r2SCAN ΔSCF run on amorphous Ga2O3, Ga atom (with a share of the trapped electrons; neighbours O at 1.92, 1.97, 2.00 and 2.10 Å; nearest metal Ga at 2.43 Å; 5.37 Å from the defect) at interstitial H (charge -1; as a hydroxyl; nearest metals Ga at 2.4 Å, Ga at 2.4 Å, Ga at 2.5 Å, Ga at 2.8 Å and Ga at 3.2 Å) (remark: not checked against measurements; a learned potential made the glass; metals trap two of the electrons, and in HSE06 such forms are almost never as stable as charge +1; includes a lasting rearrangement of the glass; without the cell's charged background, about 0.2 eV higher per unit of positive charge) finished: ΔE_B(Ga 2p) with respect to the pristine-film Ga average = -0.78 eV